Calculated properties

crystal; case; functional; remark; Mg 2p3/2 binding energy shift relative to the substrate peak [eV]
bare (100) face of MgO; "surface Mg atom (bonded to 5 O, and to C of the adsorbate; 0.2 Å above the adsorbate-free surface's top heavy atom) beside intact adsorbed hexafluorobutadiene, θ = 0.71 nm⁻²"; PBEsol ΔSCF on r²SCAN+rVV10 geometries; "its lab check passed, but had no case like this; at best metastable, as a reacted form is lower"; 0.70